Calculated properties

compound & symmetry & system & theory & remark & result \\
\hline
adsorbate-free Si(111) (2×2) surface with adatoms and rest atoms & - & C atom (bonded to 3 H and C) of intact adsorbed acetic acid, adsorbed at an areal density of 0.65/nm² & r²SCAN ΔSCF on r²SCAN+rVV10 geometries & not checked against measurements; the real surface's full reconstruction is left out; at best metastable, as a reacted form is lower; a bond of the surface opens & core-level C 1s binding-energy shift (relative to C bonded to 3 H and C in gaseous AcOH) -1.91 eV; initial-state part of the C 1s shift (relative to C bonded to 3 H and C in gaseous AcOH) 0.18 eV; final-state (screening) part of the C 1s shift (relative to C bonded to 3 H and C in gaseous AcOH) -2.09 eV \\
bare InP(110) & - & C atom (in C2H5Zn; bonded to 2 H, C and Zn) of the adsorbed product of the step ZnEt2 → ZnEt* + Et*, coverage 0.68 per nm² & PBEsol ΔSCF on r²SCAN+rVV10 geometries & its lab check passed, but had no case like this; the product may have lower forms & core-level C 1s binding energy (from the vacuum level of the adsorbate-free surface, calibrated to one measured line) 288.91 eV \\
Si diffusion along the fcc Al Σ3[1-10](112) STGB & - & - & RPBE & the same calculation in r2SCAN missed its lab check & activation energy including any defect formation (along [1-10]) 0.65 eV; activation energy including any defect formation (along [11-1]) 0.99 eV; activation energy in the easiest direction minus the bulk's -0.46 eV; activation energy in the easiest direction minus the bulk's, plus the segregation energy -0.61 eV \\
wurtzite aluminium nitride & P6$_3$mc, hexagonal & Zr-Mg pair (ZrAl–MgAl), ground-state configuration in each charge state & r²SCAN & not checked against measurements & transition level above valence band (0/-1) 4.50 eV; pressure coefficient of the transition level's height above the valence band (0/-1) 9 meV/GPa; pressure coefficient of the transition level's depth below the conduction band (0/-1) 33 meV/GPa \\
a-InGaZnO$_4$ (6.9 OH/nm²) & - & N atom (in C8H19N2Ta; bonded to C and Ta) of the adsorbed product of the step O-H* + O-Ta(NtBu)(NEt2)2* → (O)2Ta(NtBu)(NEt2)* + HNEt2 (earlier: Ta(NtBu)(NEt2)3 binds at O-H and loses NEt2 as HNEt2), adsorbed at an areal density of 0.86/nm² & HSE06 ΔSCF on r²SCAN+rVV10 geometries & its lab check passed, but had no case like this; one small patch, and a learned potential made the glass; the surface is metastable, as it has a lower form; the product may have lower forms & core-level N 1s binding energy (from the vacuum level of the adsorbate-free surface, calibrated to one measured line) 400.88 eV \\
amorphous In-Zn oxide (In:Zn = 1:3) & - & Zn atom (bonded to 4 O; 3.88 Å from the defect) at interstitial H (charge +1; as a hydroxyl; nearest metals Zn at 2.4 Å, Zn at 2.4 Å, Zn at 2.5 Å, Zn at 2.5 Å and In at 3.0 Å) & LAK on r²SCAN geometries & such values missed their lab check; a learned potential made the glass; includes a lasting rearrangement of the glass & quadrupole coupling C_Q of ⁶⁷Zn -19.6 MHz \\
gas-phase ligand exchange TiCpCl3 + SiH3N(CH3)2 → Ti(N(CH3)2)CpCl2 + SiH3Cl & - & - & PBE0-D3(BJ)//ωB97X-D3(BJ) & not checked against measurements & reaction enthalpy at 298 K 2.8 kJ/mol \\
H$_2$* → 2 H* on Si-terminated NiSi$_2$(111) at 9.5 Cl nm⁻² precoverage & - & supercell area of 1.15 nm² & optB88-vdW//rev-vdW-DF2 & not checked against measurements; the surface itself rearranges & reaction energy (each species adsorbed separately) -0.14 eV \\
fluorinated wz-ZnO(10-10), 11.9 F nm⁻² & - & ligand transfer F* + B(NMe2)3 → NMe2* + BF(NMe2)2, which hands NMe2 to a top Zn atom (originally bonded to 4 F and 1 O), 1.34 nm² supercell & rev-vdW-DF2//r²SCAN+rVV10 & not checked against measurements; other bonds change too; the surface is metastable, as it has a lower form & reaction energy (from the separated reactants to the adsorbed products, before desorption) -0.86 eV \\
bare Mo(110) & - & band of the Mo-O stretch of O bonded to C and three Mo (mixed with the skeletal bend at Mo bonded to 10 Mo and O; the lower in wavenumber of 2 such; one mode per cell) at the reacting site before the step OMe* → H2C=O* + H* (earlier: OMe is adsorbed alone), 1.1 nm² cell & PBEsol & such values missed their lab check in r2SCAN+rVV10 & harmonic wavenumber 319 cm-1 \\
gas-phase formation of GaH$_2$F and SiH$_3$F from GaHF$_2$ and SiH$_4$ via ligand exchange & - & - & ωB97M-V//ωB97X-D3(BJ) & not checked against measurements & reaction enthalpy at 298 K -37.3 kJ/mol; Gibbs energy of reaction at 100 °C and 1 bar -40.8 kJ/mol; Gibbs energy of reaction at 200 °C and 1 bar -41.6 kJ/mol; Gibbs energy of reaction at 300 °C and 1 bar -42.5 kJ/mol; Gibbs energy of reaction at 400 °C and 1 bar -43.3 kJ/mol \\
the reaction Mo(CO)6* → Mo(CO)5* + CO* on Si-terminated tetragonal MoSi2(112) precovered with 6.1 Cl per nm² & - & 1.65 nm² cell & r²SCAN+rVV10//rev-vdW-DF2 & the same calculation in rev-vdW-DF2 missed its lab check on clean surfaces' barriers; the surface itself rearranges; the search may have missed a lower arrangement of the layer; may include a further rebuilding of the surface; it binds differently on the clean surface & energy of the transition state less that on the clean surface, both relative to the gas 0.86 eV \\
solid Sn(C12H28NP2SeTe)2 (C12H28NP2SeTe has SMILES CC(C)P(=[Se])(N=P([Te-])(C(C)C)C(C)C)C(C)C) & - & molecular crystal, space group P21/c, 4 formula units per primitive cell & rev-vdW-DF2 & - & mean Sn-Se bond length 3.007 Å; mean Sn-Te bond length 2.935 Å; shortest intermolecular C-H contact 2.71 Å; shortest intermolecular H-H contact 2.18 Å; shortest intermolecular C-C contact 3.38 Å; shortest intermolecular Sn-C contact 3.98 Å \\
gaseous VH4 & - & name: vanadium tetrahydride & binary-encounter-Bethe (BEB) theory on G0W0 levels//ωB97X-D3(BJ) & not checked against measurements & total electron-impact ionization cross section at 70 eV 5.93 Å²; total electron-impact ionization cross section at 100 eV 5.76 Å²; total electron-impact ionization cross section at 200 eV 4.63 Å²; total electron-impact ionization cross section at 500 eV 2.78 Å²; total electron-impact ionization cross section at 1000 eV 1.70 Å² \\
zircon-type ZrSiO$_4$ & - & H-La pair (H$_{\mathrm{i}}$–La$_{\mathrm{Zr}}$), charge +1, spin 1/2, about C1 symmetry, nucleus: O with 1 Si at 1.60 Å, 1 Zr at 2.19 Å and 1 La at 2.40 Å, 2.6 Å from the atom with the most spin & HSE06 & this charge is never the stable one & principal ¹⁷O hyperfine value (smallest in size) 4.74 MHz; principal ¹⁷O hyperfine value (middle in size) 5.01 MHz; principal ¹⁷O hyperfine value (largest in size) -14.4 MHz; core-polarization part of the isotropic ¹⁷O hyperfine coupling 5.21 MHz \\
regular O atom near the interface of Al2O3 on cation-terminated In0.5Ga0.5As(001) & - & 0.8 Å into the amorphous Al2O3 from interface 2, the lower cation-terminated (001) face of In0.5Ga0.5As against Al2O3, total charge +1, reaction: H in a bond of the channel → H on the interface's O & HSE06 & one path at one site in one model; the bonds that change differ from those named; not checked against measurements & forward barrier 0.95 eV \\